First-principles data

LAK on r²SCAN geometries gives an O atom (bonded to 1 In and 2 Ga; 2.59 Å from the defect) at interstitial H (charge -1; as H on metal; nearest metals Ga at 1.7 Å, Zn at 1.8 Å, Ga at 3.1 Å, In at 3.4 Å and In at 3.5 Å) in amorphous InGaZnO$_{4}$ with a low mass density of 4.75 g cm⁻³ (remark: such values missed their lab check; a learned potential made the glass; usually not the lowest form at this charge) a C_Q(¹⁷O) of 3.97 MHz.